We ran r²SCAN on zirconium cobalt silicide (Zr₂CoSi) [No. 26] and found that its density of states within about 0.4 eV of the Fermi level is 0.858 states/eV per atom.
We ran HSEsol on the Ti-Pd-Ir compound Ti₁₁PdIr₄ [No. 9] (large pair separation) and found that its density of states within about 0.4 eV of the Fermi level is 0.790 states/eV per atom.